| formula | symmetry | system | method | remark | result |
|---|---|---|---|---|---|
| ZrAg₃NaSe₄ | P-43m | - | r2SCAN+rVV10 | - | atomic volume 27.3 Å³ per atom |
| InPd₃ | Pm-3m | substitutional Rh on the Pd site (RhPd), 1 in 24 | r2SCAN meta-GGA | - | a 3.996 Å; average distance from the dopant site to its 12 nearest neighbors 2.816 Å; per-atom volume change ΔV/V0 -0.233 % |
| Sc5As4S | I4/m | P substituting for As, 1 in 16 | HSE06 hybrid DFT | - | electronic DOS in a window of about ±0.4 eV centered on the Fermi energy 0.192 states/eV per atom |
| ZnRuSr₂O₆ | C2/m | substitutional Na on the Sr site (NaSr), 1 in 8 | HSE06 hybrid DFT | doubtful: the cells may be in different spin or electronic states, so their differences needn't come from the stated change | substitution energy 4.69 eV |
| PuOBr | P4/nmm | (100) facet, 10.1 Å film | optPBE-vdW | doubtful: it includes the strain energy of another functional's geometry | surface energy per unit area 0.81 J m-2 |
| Ir2RhGa6 | P-3m1 | Cd substituting for Ga (next to 4 Ir), 1 in 24 | r2SCAN meta-GGA | - | electronic DOS in a window of about ±0.4 eV centered on the Fermi energy 0.398 states/eV per atom |
| SnZr₂ | I4/mmm | - | PET-MAD-S 1.6 (machine-learned potential) | - | E_form -0.44 eV atom⁻¹ |
| ScBiSe | P4/nmm | (110) surface, 5.4 Å film | HSE06 hybrid DFT | - | electron work function 3.28 eV |
| Fe₅USi₃ | P4/mmm | substitutional In on the Si site (InSi) (8-fold site), 1 in 12 | DFT (PBEsol) | doubtful | substitution energy 2.72 eV |
| In₂Ni₆C | Fm-3m | neutral interstitial C (Cᵢ), 36-atom cell | TM | - | electronic DOS in a window of about ±0.4 eV centered on the Fermi energy 0.574 states/eV per atom |
| Ga₄In₂Te₃SSe₂ | Cm | - | r2SCAN+D3(BJ) | - | me* 0.29 m0 |
| Mo₅W₄Zr | P4/mmm | (101) facet, 12.4 Å film | r2SCAN meta-GGA | - | surface energy per unit area 3.43 J m-2 |